Simulation summary

Compound	Space group	Functional	ΔE_f [eV/atom]
Ta2W2O11	C2	r2SCAN+rVV10	-2.66
ZnSc3GaAl2O10	P2/m	DFT (r2SCAN)	-3.16